Simulation summary

m-hafnium oxide, Asᵢ defect, q = +3, without phonon-carrier scattering, orientational average
functional: HSE06 (partly with r²SCAN force constants) + T-matrix and Boltzmann transport
remark: the same calculation in r2SCAN missed its lab check on dopants that give free carriers; the defect's scattering is probably a little low; the host's anharmonic force constants fit less well than usual
critical defect density n_c for a 10% loss of lattice thermal conductivity (LTC) at room temperature: 2.5e+19 cm⁻³
critical defect density n_c for a 50% loss of lattice thermal conductivity (LTC) at room temperature: 4e+20 cm⁻³

perovskite (CaTiO₃)_8 cell with In occupying 1 and Nb occupying 1 of the Ti positions, lowest-energy config. found, stress σ = 0, s.g. P1
functional: r²SCAN+rVV10
remark: not checked against measurements
average Ca bond length: 2.451 Å
shortest bond distance involving calcium: 2.246 Å
effective coordination number (ECN) of calcium: 7.2
largest deviation of Ca from its ideal lattice site: 0.34 Å
average Ti bond length: 1.954 Å
shortest bond distance involving titanium: 1.862 Å

zinc blende cadmium sulfide (space group #216), Pdᵢ defect
functional: DFT-HSE06
remark: a lower state may be missing; this method missed its lab check on levels
emission bandwidth at room temperature for electron capture by a center of charge +1: 0.36 eV

gaseous SeH(OSiMe3)⁺, doublet, cation of: hydrido(trimethylsiloxo)selenium
functional: ωB97X-D3(BJ)
selenium–hydrogen distance (centre to ligand): 1.483 Å
Se–O separation: 1.682 Å
θ(H–Se–O): 95 deg

additional B atom in a-WSi₂, averaged over cells, excluding ZPE
functional: PBEsol on rescaled r²SCAN geometries
remark: not checked against measurements; a site's energy may be too low, if the glass itself settled; the glass itself settled at a site, which makes this unsure; a most stable site has a host atom moved to another place, and a lower one may have been missed; a learned potential made the glass
minimum solution energy over sites, per atom, relative to α-rhombohedral B: -0.11 eV

monoclinic zirconia (space group #14), Y_Zr-Y_Zr pair, charge -1, spin 1/2, about C1 symmetry, nucleus: O with 2 Zr at 2.02 to 2.05 Å and 1 Y at 2.28 Å, 2.81 Å from the atom with the most spin
functional: r²SCAN on HSE06 geometries
remark: this charge is never the stable one; in a test radical the isotropic part was over 25% off the all-electron value
¹⁷O isotropic hyperfine coupling constant: -4.90 MHz
¹⁷O dipolar hyperfine coupling T (A∥ = a_iso + 2T): -6.25 MHz

rutile germanium dioxide (space group #136), Hᵢ-Al_Ge pair, charge 0, C1 symmetry, local vibrational mode: the highest of 4, mainly a stretch of O-H
functional: HSE06 at r²SCAN's lattice
harm. freq.: 3479 1/cm

H₃O⁺-mediated Si–N hydrolysis in the SiN_x cluster model Si(NH₂)₂(OH)-NHSiH₃ in aqueous acid, 4 extra explicit H2O, [etchant] = 1 M, second alternative to the lowest path found, associative
functional: PBE0-D3(BJ)/SMD//B3LYP-D4
remark: this method missed its lab check; ωB97M-V's Si-N barriers are far below those from measured etch rates
ΔG‡ at 25 °C (maximum rise in G from the reactants or any prior minimum): 60.4 kJ mol⁻¹